Computed values

PET-OMat-S (machine-learned potential) gives the (10-10) surface of MnCu4In (P63mc) (12.7 Å film) an E_surf of 1.22 J/m2.
MS1 gives the trigonal Pd2Ag7 (0001) surface (P-31m, no. 162) (20.8 Å thick film) (remark: doubtful: it includes the strain energy of another functional's geometry) an E_surf of 0.88 J/m2.
DFT (r2SCAN) predicts that the monoclinic lead metastannate (100) surface (C2/m, no. 12) (12.6 Å thick film) has an E_surf of 0.39 J/m2.
hybrid DFT (HSE06) predicts that the tetragonal MoSn5 (100) surface (I4/mcm, no. 140) (3.6 Å thick film) (remark: doubtful: it includes the strain energy of another functional's geometry) has an E_surf of 0.91 J/m2.
vdW-DF-cx gives the (100) surface of MoAl (P4/nmm) (8.0 Å film) (remark: doubtful: it includes the strain energy of another functional's geometry) an E_surf of 2.89 J/m2.
r2SCAN+rVV10 gives the monoclinic Ti3V2C5 (010) surface (C2/m, no. 12) (6.3 Å thick film) an E_surf of 1.83 J/m2.
rev-vdW-DF2 predicts that the hexagonal BaZnGa (11-20) surface (P63/mmc, no. 194) (10.9 Å thick film) (remark: doubtful: it includes the strain energy of another functional's geometry) has an E_surf of 0.76 J/m2.
vdW-DF-cx gives the tetragonal TiAg4 (100) surface (I4/m, no. 87) (12.8 Å thick film) (remark: doubtful: it includes the strain energy of another functional's geometry) an E_surf of 2.00 J/m2.
hybrid DFT (HSE06) gives the hexagonal FrYO2 (11-20) surface (P63/mmc, no. 194) (8.9 Å thick film) an E_surf of 0.54 J/m2.
LAK predicts that the orthorhombic In2SnMoO8 (100) surface (Cmmm, no. 65) (10.0 Å thick film) (remark: doubtful: it includes the strain energy of another functional's geometry) has an E_surf of 2.04 J/m2.
r2SCAN+D4 gives the alpha-thorium(IV) chloride (100) surface (9.7 Å thick film) an E_surf of 0.25 J/m2.
PET-OMat-S (machine-learned potential) gives the trigonal ordered In0.25Al0.75As (11-20) surface (P3m1, no. 156) (10.2 Å thick film) an E_surf of 0.52 J/m2.
HISS gives the monoclinic MgBeSe2 (010) surface (Cm, no. 8) (7.7 Å thick film) (remark: doubtful: it includes the strain energy of another functional's geometry) an E_surf of 0.43 J/m2.
r2SCAN+rVV10 gives the tetragonal Cu5Al4 (110) surface (I4/mmm, no. 139) (22.2 Å thick film) an E_surf of 1.70 J/m2.
BLYP gives the (100) surface of SrIr2Si2 (I4/mmm) (12.3 Å film) (remark: doubtful: it includes the strain energy of another functional's geometry) an E_surf of 1.16 J/m2.
DFT (r2SCAN) gives the (100) surface of MgSnP (P4/nmm) (4.4 Å film) an E_surf of 0.54 J/m2.